When Si replacing N in h-BN is calculated with HSE, the distance from the Si atom to its nearest neighbour, B (charge -1) is 1.88 Å and the displacement of the Si atom from the lattice site (charge -1) is 1.14 Å.